compound, space group, case, functional, result
mcconnellite (cuprous chromite), -, "temperature: 300, grain: 20, mass of: O, mass: 27.0", "Boltzmann equation in r2SCAN+U, with O's mass set to 27", "average frequency-normalised phonon broadening at room temperature from Boltzmann transport in r2SCAN+U with a modified mass for one element 0.82 %; relative coherence contribution to the lattice thermal conductivity at room temperature (BTE, r2SCAN+U, mass of one element modified) 0.23 %; τ_4ph⁻¹/τ_tot⁻¹ of heat-carrying modes (300 K, BTE, r²SCAN+U, modified mass for one element) 14.9 %; mean free path Λ50 at which the normalised cumulative κ_lat reaches 0.5 (r²SCAN+U BTE, one element's mass modified, T = 300 K) 56.5 nm"
Li3LuO3, R-3, -, DFT-HSE06, formation energy -2.5 eV/atom